First-principles data

Task: estimate the DFT-HSE06 result for interstitial H near the interface of HfO2 on In-terminated InAs(001) (2.1 Å into the InAs from interface 1, the upper cation-terminated (001) face of InAs against HfO2, bonded to 1 As at charge +1, bonded to 1 In at charge -1) (remark: one site in one model; one charge is only metastable; this method missed its lab check; includes rebonding).
Answer: trap energy ET − Ev in InAs band-edge reference, vertical transition 0 → +1 0.81 eV, relaxation energy after the vertical transition from charge 0 to +1 0.37 eV and configuration-coordinate difference ΔQ between the +1 and 0 charge states 14.4 amu^½ Å